Computed values

HSE06@PBE gives In2Al8P5Sb5 [Cm] (+4.5% [010] uniaxial strain) a calculated direct band gap of 1.249 eV.

DFT (PBEsol) gives RuPtNi2 [R-3m] a heat of formation of 0.05 eV/atom.